Calculated properties

At the PBEsol+SOC level, PdNi2AgIn2 (Cmmm) shows a density of states within about 0.2 eV of the Fermi level of 0.602 states/eV per atom.

At the LDA level, MoCo2Al (Fm-3m) (90° spin spiral) shows a calculated band gap of 0.00 eV.

According to AM05, CaLaGaSn (Amm2) has a density of states within about 0.2 eV of the Fermi level of 0.557 states/eV per atom and a mean Fermi velocity of 3.020 10⁵ m/s.

At the r2SCAN level, SrTi3O7 (P2_1/m) (under uniaxial strain of +1% in the [100] direction) shows a hole mass (harmonic mean over directions) of 2.349 m_e, an energy relative to the unstrained cell of 0.495 meV/atom and a uniaxial stress, positive in tension of 1.544 GPa.

According to HISS, krypton (Kr) (Fm-3m) (at p = 4 GPa) has a mean electron mass of 0.37 m_e. Experimentally, Kr (solid, Fm-3m) at ambient pressure has an electron mass of 0.5 m_e (from Wannier series of methyl iodide impurity, impurity absorption spectra).

At the r2SCAN level, Ti2VSi2 (P4/mbm) (on the lattice of Hf2VSi2) shows a mean distance to the nearest neighbour of 2.543 Å and a mean distance from the Ti site to its 6 nearest neighbours of 2.714 Å.

According to HSE06, CrBiS2 (R-3m) has a calculated band gap of 0.00 eV.

At the PBEsol level, FeNi2Sb (Fm-3m) (remark: not the ground state) shows a net moment of 0.79 μB/atom.